When Ga2O3 (space group C2/m) (β-gallia-type structure, axes b < c < a, β = 104°, in uniaxial strain normal to (010), lateral lattice held) is calculated with DFT (r2SCAN), the small-strain constrained modulus is 354 GPa.